DFT results

- amorphous multicomponent oxide with In, Ga and Zn cations in a mole ratio of 1:3:2, Ga atom (bonded to 4 O; 3.74 Å from the defect) at an O vacancy holding one H (charge -1; as H on metal; the missing O was bonded to 1 In, 1 Ga and 2 Zn; nearest metals Zn at 1.4 Å, Ga at 1.6 Å, Zn at 2.3 Å, In at 2.4 Å and Ga at 3.4 Å): r²SCAN (remark: not checked against measurements; a learned potential made the glass; it may ionize in a larger cell; metals trap two of the electrons, and in HSE06 such forms are almost never as stable as charge +1; without the cell's charged background, about 0.2 eV higher per unit of positive charge; with the core hole its sign may differ) initial-state Ga 1s core-level shift (CLS) from the mean Ga binding energy in the defect-free film 0.22 eV, initial-state ΔBE(Ga 1s) vs. the same atom without the defect -0.14 eV
- the gas-phase dissociative electron attachment e⁻ + BCl2(NSi2H6) → BCl(NSi2H6) + Cl⁻: PBE0-D3(BJ)//ωB97X-D3(BJ) (remark: not checked against measurements) thermochemical threshold at 0 K 1.53 eV
- gaseous HCOCl, name: formyl chloride: ωB97X-D3(BJ) C–O interatomic distance 1.180 Å, C–H interatomic distance 1.097 Å, C–Cl interatomic distance 1.761 Å, bond angle ∠(Cl–C–H) 110 °, bond angle ∠(Cl–C–O) 123 °, bond angle ∠(H–C–O) 126 °
- amorphous Al2O3 with 7.2 OH per 100 Å² of surface, reaction O-H* + AlMe3 → O-AlMe2* + CH4 (AlMe3 = trimethylaluminium) at a full inhibitor layer of (dimethylamino)trimethylsilane (bound by SiMe3(NMe2) + H* → SiC3H9* + C2H7N; 2.7 per nm²), in-plane cell area 1.11 nm²: r2SCAN+rVV10 (remark: not checked against measurements; one patch of a glass that a learned potential made; the slab has a lower form) transition-state energy relative to the separated reactants -0.33 eV, activation energy Ea referenced to the adsorbed state 0.57 eV, increase in TS energy caused by the inhibitor, relative to the uninhibited surface, each at its best site 1.20 eV, final-state energy with products adsorbed, relative to reactants at infinite separation -2.44 eV, overall reaction energy, separated reactants to separated products -2.28 eV
- pristine Cu(111), 3-hexyne adsorbed, in-plane cell area 0.88 nm²: r2SCAN+rVV10 ΔE_ads for the molecularly adsorbed state (negative = stable) -1.90 eV
- gaseous GeOF2, name: difluorooxogermanium: B2GP-PLYP-D3(BJ)//ωB97X-D3(BJ) (remark: not checked against measurements; spin-contaminated) vertical photodetachment energy of the anion 4.06 eV
- gaseous SiH3(OCH2CF3), name: (2,2,2-trifluoroethoxy)silane: ωB97M-V//ωB97X-D3(BJ) (remark: not checked against measurements) first vertical ionization energy 11.13 eV, adiabatic IE to a weakly bound cationic complex of fragments 10.35 eV
- bare Mo(110) surface, C atom (in C6H6N; bonded to H and 2 C, and to 2 Mo of the surface; one of 2 alike) of the adsorbed product of the step aniline → NHPh* + H* (aniline dissociates at a bond to H), surface concentration Γ = 0.89 nm⁻²: r2SCAN+rVV10 (remark: the product may have lower forms) r(C-H) 1.09 Å, shortest C–C bond 1.43 Å, longest C-C bond distance 1.45 Å, shortest C–Mo bond length to the surface 2.53 Å, max. C-Mo bond length (adsorbate-substrate) 2.64 Å, height relative to the topmost heavy atom of the surface before adsorption 2.3 Å
- isolated Ag⁰–Pt⁰ atom pair, lowest-lying state found, measured from the free-atom dissociation limit: scalar-relativistic r2SCAN (remark: not checked against measurements) potential energy of interaction with the atoms 0.9 Å apart 446.8 eV, potential energy of interaction with the atoms 1 Å apart 278.3 eV
- Hf0.75Zr0.25O2, polar orthorhombic Pca21 structure, O sublattice 3.12% vacant with no charge compensation, fully relaxed (zero stress), one Hf24Zr8O62 SQS realization, single ferroelectric domain, Voigt axes 1 ∥ long lattice vector and 3 ∥ P counted from fluorite: HSE06 (remark: not checked against measurements) stiffness coefficient C11 369 GPa, stiffness coefficient C22 403 GPa, stiffness coefficient C33 382 GPa, stiffness coefficient C23 127 GPa, stiffness coefficient C13 105 GPa, stiffness coefficient C12 143 GPa
- MgO (space group Fm-3m, No. 225), tensile axis ∥ [111], all other σij = 0: PBEsol (remark: past the first instability in r2SCAN) true axial stress σt under 47.5% tensile strain 71.7 GPa, true axial stress σt under 50% tensile strain 70.9 GPa
- gas-phase [Si(OCH3)3(CH2CH2CH3)···B(OH)(OSiH3)2]‡ transition state en route to Si(OCH3)2(CH2CH2CH3)(OB(OSiH3)2) + CH3OH, singlet path; second reactant: a molecular model of boron's hydroxyl; surface modeled: silica: ωB97X-D3(BJ) length of the forming H–O bond 1.06 Å, MBO(H···O) for the bond being formed 0.69